DFT results

1. BeAg₂SnTe₄ (I4̄2m, No. 121): GGA-PBEsol density of electronic states g(E) within roughly 0.2 eV on either side of the Fermi level 0.206 states/eV per atom, G<sub>H</sub> 15.86 GPa, Hill-averaged Young's modulus 42.93 GPa, second-order elastic constant C<sub>11</sub> 60.29 GPa, second-order elastic constant C<sub>12</sub> 41.94 GPa, second-order elastic constant C<sub>13</sub> 42.26 GPa
2. (0 1 0)-oriented CaV<sub>2</sub>O<sub>6</sub> surface (C2/c, No. 15), 9.8 Å film: HSE mean nearest-neighbor separation 1.724 Å, geometric slab thickness excluding atomic radii 9.778 Å, shortest interatomic distance 1.566 Å
3. Nb<sub>2</sub>GaC MAX phase (P6<sub>3</sub>/mmc, No. 194), Ga-site Pt, 1 in 8: r²SCAN density of electronic states g(E) within roughly 0.4 eV on either side of the Fermi level 0.387 states/eV per atom
4. Fe3Co4Ge2 (P-3m1), (0001) surface, 22.1 Å film: r²SCAN γ<sub>surf</sub> 2.35 J/m^2
5. Mo4SSeTe6 (P1), Nb substituting for Mo (site 2 of 4), 1 in 16: SevenNet-l3i5 (machine-learned potential) (remark: doubtful: it includes the strain energy of another functional's geometry) substitutional energy -0.54 eV
6. GdBiO<sub>3</sub> (Cm, No. 8): GAM max. atomic spin moment m<sub>s</sub> 6.752 Bohr magnetons
7. (1 0 0)-oriented ScAlGe surface (Cmcm, No. 63), 5.9 Å film: r²SCAN WF 3.89 eV
8. SnSi<sub>5</sub>C<sub>6</sub> (R3, No. 146): PBEsol+D3 calculated width of the largest electronic gap close to E<sub>F</sub> 2.238 eV, calculated gap between the highest occupied and lowest unoccupied levels 2.238 eV
9. full-Heusler MnCo<sub>2</sub>Si, Co-site Au, 1 in 16: GGA-PBEsol density of electronic states g(E) within roughly 0.4 eV on either side of the Fermi level 0.456 states/eV per atom, spin polarisation in the vicinity of the Fermi level 15.92 %, net μ<sub>spin</sub> per cell 41.61 Bohr magnetons, max. atomic spin moment m<sub>s</sub> 3.054 Bohr magnetons
10. Ca<sub>2</sub>GaAl<sub>2</sub> (C2/m, No. 12): AM05 density of electronic states g(E) within roughly 0.4 eV on either side of the Fermi level 0.473 states/eV per atom
11. Ba2AuN (R-3m), (11-20) surface, 14.0 Å film: r²SCAN ionisation energy 2.58 eV
12. Mg2FeGa3 (Cmcm), (010) surface, 8.5 Å film: r²SCAN (remark: doubtful) spin polarisation in the vicinity of the Fermi level -15.35 %
13. CaAuAs (P6<sub>3</sub>mc, No. 186), neutral As-on-Au antisite defect, 24-atom cell, from the pure elements: r²SCAN (remark: doubtful: it includes the strain energy of another functional's geometry) ΔE<sub>f</sub> 1.69 eV
14. Rb<sub>2</sub>PtH<sub>6</sub> (Fm-3m, No. 225): GGA-PBEsol calculated width of the largest electronic gap close to E<sub>F</sub> 3.917 eV, calculated gap between the highest occupied and lowest unoccupied levels 3.917 eV
15. BaAu2 (I41/amd), (110) surface, 9.4 Å film: HSE12 (remark: doubtful) density of electronic states g(E) within roughly 0.2 eV on either side of the Fermi level 0.286 states/eV per atom
16. InNbO<sub>4</sub> (C2, No. 5): GGA-PBEsol (remark: doubtful) hole conductivity effective mass (directional harmonic mean) 3.054 m₀